Calculated properties

With r2SCAN, we obtain for hexagonal SrAu<sub>2</sub>Sn (P6<sub>3</sub>/mmc) a magnitude of e²qQ/h at the Au site of 180 MHz and a highest Au NQR frequency of 89.8 MHz.

Calculations on tetragonal Ca<sub>2</sub>Rh<sub>4</sub>AuSb<sub>3</sub> (P-4m2) with r2SCAN yield a magnitude of e²qQ/h at the Au site of 8.78 MHz and a highest Au NQR frequency of 4.39 MHz.

With r2SCAN, we obtain for Au2 Ce1 La2 Si4 Zn2 (Immm) a magnitude of e²qQ/h at the Au site of 393 MHz and a highest Au NQR frequency of 198 MHz.

Calculations on monoclinic Sc<sub>8</sub>Cu<sub>2</sub>Au (C2/m) with r2SCAN yield a magnitude of e²qQ/h at the Au site of 132 MHz and a highest Au NQR frequency of 68.8 MHz.

Calculations on orthorhombic Mn<sub>2</sub>PdPt<sub>5</sub> (Pbam) with r2SCAN yield a magnitude of e²qQ/h at the Pd site of 17.8 MHz and a highest Pd NQR frequency of 5.09 MHz.

Calculations on monoclinic CuAuBr<sub>4</sub> (C2/c) with r2SCAN+rVV10 yield a magnitude of e²qQ/h at the Au site of 49.2 MHz and a highest Au NQR frequency of 27.8 MHz.

Calculations on orthorhombic BaAuInSn<sub>2</sub> (Imm2) with r2SCAN yield a magnitude of e²qQ/h at the Au site of 37.4 MHz and a highest Au NQR frequency of 20.8 MHz.

With r2SCAN, we obtain for orthorhombic LiBa<sub>4</sub>AuO<sub>6</sub> (Cmcm) a magnitude of e²qQ/h at the Au site of 409 MHz and a highest Au NQR frequency of 209 MHz.

Calculations on orthorhombic CrIr (Pnma) with r2SCAN yield a magnitude of e²qQ/h at the Ir site of 97.3 MHz and a highest Ir NQR frequency of 51.3 MHz.

With r2SCAN, we obtain for orthorhombic LaYPdAu (Amm2) a magnitude of e²qQ/h at the Au site of 247 MHz and a highest Au NQR frequency of 124 MHz.

With r2SCAN, we obtain for triclinic KAu(SO<sub>4</sub>)<sub>2</sub> (P-1) a magnitude of e²qQ/h at the Au site of 83.3 MHz and a highest Au NQR frequency of 42.7 MHz.

Calculations on rhombohedral Ba<sub>8</sub>Sr<sub>6</sub>Ir (R-3) with r2SCAN yield a magnitude of e²qQ/h at the Ir site of 97.1 MHz and a highest Ir NQR frequency of 48.5 MHz.

Calculations on tetragonal Ba<sub>2</sub>IrAu<sub>3</sub>Sn<sub>4</sub> (P-4m2) with r2SCAN yield a magnitude of e²qQ/h at the Ir site of 72.1 MHz and a highest Ir NQR frequency of 36.0 MHz.

With r2SCAN+rVV10, we obtain for MgHgCd2S4 (I-42m) a magnitude of e²qQ/h at the Hg site of 27.7 MHz and a highest Hg NQR frequency of 13.8 MHz.

Calculations on La2NiIrGe4 (Amm2) with r2SCAN yield a magnitude of e²qQ/h at the Ir site of 90.2 MHz and a highest Ir NQR frequency of 50.0 MHz.

Calculations on 6H-perovskite Ba<sub>3</sub>InIr<sub>2</sub>O<sub>9</sub> with r2SCAN yield a magnitude of e²qQ/h at the Ir site of 634 MHz and a highest Ir NQR frequency of 317 MHz.